{"compound": "MoWSe4", "system": "sheet", "method": "HSE06@PBE", "electron affinity [eV]": 3.23}
{"compound": "Mn3Co2Ni", "space_group": "P4/mmm", "method": "LDA (VWN)", "density of states within about 0.2 eV of the Fermi energy [states/eV per atom]": 0.907, "degree of spin polarisation around E_F [%]": 54.10, "largest atomic spin magnetic moment [μ_B]": 3.123}
{"compound": "monoclinic Co6Pd", "space_group": "C2/m", "system": "(001)-plane biaxial strain: -1.2%", "method": "PBEsol", "remark": "doubtful", "ΔE vs. the undeformed cell [meV/atom]": 3.624}
{"compound": "tetragonal TeMoO6", "space_group": "P4/mmm", "method": "PBE", "remark": "doubtful", "mean bond length between the Te site and its 6 nearest neighbours [angstrom]": 1.921}